First-principles data

CuInTeS in Cc; GGA-PBEsol; bulk modulus K: 61 GPa
SnPbGe2 in P3m1; PET-OMat-S (machine-learned potential); bulk modulus K: 40 GPa
cubic strontium tin fluoride SrSnF6 in Fm-3m; GGA-PBEsol; bulk modulus K: 51 GPa
orthorhombic intermetallic Pd4Au in Immm; PET-OMAD-S (machine-learned potential); bulk modulus K: 178 GPa
rhombohedral niobium molybdenum carbide NbMo2C2 in R-3m; GGA-PBEsol; bulk modulus K: 296 GPa
orthorhombic intermetallic Na2Ag2Al in Immm; GGA-PBEsol; bulk modulus K: 34 GPa
rhombohedral As2CaO6Pd in R3; MACE-MPA-0 (machine-learned potential); bulk modulus K: 64 GPa
tetragonal C4GeSn5 in I-4; PET-MAD-S 1.6 (machine-learned potential); bulk modulus K: 106 GPa
tetragonal silver cadmium aluminum sulfide AgCd2AlS4 in I-42m; GGA-PBEsol; bulk modulus K: 67 GPa
tetragonal intermetallic Ti2Ir3Al in P4/mmm; GGA-PBEsol; bulk modulus K: 248 GPa
VNi2Si2 in P4/mbm; GGA-PBEsol; bulk modulus K: 209 GPa
PdPtAl4 in P4/mmm; PET-OMAD-S (machine-learned potential); bulk modulus K: 127 GPa
SrCaNBr in R-3m; LDA; bulk modulus K: 63 GPa
TiNb3W2Al2 in I4mm; GGA-PBEsol; bulk modulus K: 182 GPa
Ca2MgO3 in P-3m1; MACE-MPA-0 (machine-learned potential); bulk modulus K: 115 GPa
Li2YScSeS3 in Pm; GGA-PBEsol; bulk modulus K: 53 GPa
orthorhombic intermetallic Hf5Cr in Cmmm; GGA-PBEsol; bulk modulus K: 121 GPa
tetragonal silver manganese gallium selenide AgMn2GaSe4 in I-42m; GGA-PBEsol (remark: not the ground state); bulk modulus K: 59 GPa
monoclinic barium arsenide BaAs2 in C2/c; GGA-PBEsol; bulk modulus K: 47 GPa
CaAuRuSi2 in I-4m2; MACE-MPA-0 (machine-learned potential); bulk modulus K: 113 GPa
hexagonal calcium rhodium phosphide CaRhP in P-6m2; LDA; bulk modulus K: 106 GPa
cubic titanium indium boride Ti3InB in Pm-3m; optPBE-vdW; bulk modulus K: 123 GPa
tetragonal intermetallic FePtNi2 in P4/mmm; HSE06; bulk modulus K: 134 GPa
triclinic Br5Ca2IK2 in P1; PET-OMat-S (machine-learned potential); bulk modulus K: 15 GPa
rhombohedral Al5As2Bi3 in R3m; PET-OMat-S (machine-learned potential); bulk modulus K: 47 GPa
cubic C3GeHf4 in Pm-3m; LDA; bulk modulus K: 216 GPa
tetragonal intermetallic CrFe2Rh in I4/mmm; GGA-PBEsol (remark: doubtful); bulk modulus K: 128 GPa
monoclinic P2Se in P2_1/m; PET-OMat-S+D3(BJ) (machine-learned potential); bulk modulus K: 36 GPa
HfTaCu in P4/nmm; HSE06; bulk modulus K: 144 GPa
hexagonal barium magnesium bismuth oxide Ba2Mg2Bi2O in P6_3/mmc; GGA-PBEsol; bulk modulus K: 40 GPa
rhombohedral scandium niobium phosphide ScNbP2 in R3m; GGA-PBEsol; bulk modulus K: 144 GPa
rhombohedral HSbSr in R3m; PET-OMat-S (machine-learned potential); bulk modulus K: 27 GPa